* NaBaLaSiO5 (No. 46): r2SCAN bulk modulus B 81 GPa
* SrAlSi5O2N7 (P1): r2SCAN ρ 3.27 g cm⁻³, signed distance to the hull of all other phases (positive above) 21 meV/atom, cohesive energy 5.99 eV/atom